P4/mbm KAlF4(001)/I-42m Zr3GeO8(001) interface by r²SCAN+rVV10 -> ideal work of separation (W_sep) 0.283 J/m², d_min (film–substrate) 2.82 Å, interface dipole (ID) -0.844 eV